BaMgZnO$_3$ in Cmcm by DFT (r2SCAN) → enthalpy of formation -2.4 eV/atom
thallium trifluoride in Pnma by DFT (r2SCAN) → hole effective mass along [010] 3.2 m_0, effective mass of holes in the a direction 21 m_0, hole effective mass along the c axis 41 m_0
CuAu-ordered InGaP$_2$ by DFT (r2SCAN) → incompressibility 77 GPa
Mg$_5$In$_4$Bi in P4/mmm by DFT (r2SCAN) → plasma frequency 8.28 eV, root-mean-square Fermi velocity 12.1 ×10⁵ m/s, ρ$_{0λ}$ product 9.13 ×10⁻¹⁶ Ω m², ω$_p$,min 6.97 eV, ω$_p$,max 8.87 eV, resistivity–mean free path product along the best axis 8.16 ×10⁻¹⁶ Ω m²
Sc$_3$Cu$_4$Ge$_2$ in P-62m by DFT (r2SCAN) → modulus of rigidity (G) 63.7 GPa, elastic modulus (E) 161 GPa, Poisson ratio (ν) 0.27, mass density 6.23 g cm⁻³, bulk modulus B 114 GPa, A^U 0.23
RbNdO$_2$ in R-3m by hybrid DFT (HSE06) (remark: 4f levels left out) → theoretical minimum direct band gap 4.90 eV
CrTi$_2$(PO$_4$)$_3$ in C2/c by r²SCAN+U → average Bader volume per Cr atom 11.9 Å3, average Bader volume per Ti atom 7.3 Å3, average Bader volume per P atom 2.8 Å3, average Bader volume per O atom 15.4 Å3
Li$_2$PuSe$_3$ in C2/m by DFT (r2SCAN) → nearest-neighbour Li–Se distance 2.76 Å, nearest-neighbour Pu–Se distance 2.81 Å